Crystal & Symmetry & Functional & Result \\
\hline
HfTiNbAu & P4mm & PBEsol & atomic volume 17.8 Å³ per atom \\
TiIrGe & F$\bar{4}$3m, no. 216 & PBEsol & bulk modulus B 176 GPa \\
ordered ZrVSn$_{0.25}$Ge$_{0.75}$ & I4mm, no. 107 & HSE12s & atomic volume 17.3 Å³ per atom \\
tetragonal lead titanate & P4mm, no. 99 & evGW0@r²SCAN & calculated minimum vertical band gap 4.030 eV \\